DFT results

HSE06 ΔSCF on r²SCAN geometries run on zircon-type HfSiO₄, P–Si complex (P_Si–Si_Hf), charge -1, atom: P with 4 O at 1.50 to 1.56 Å, part of the defect (remark: such values missed their lab check, which had only other elements) finished: P 2p binding energy minus that of phosphorus substituting for silicon in charge state +1 = -1.11 eV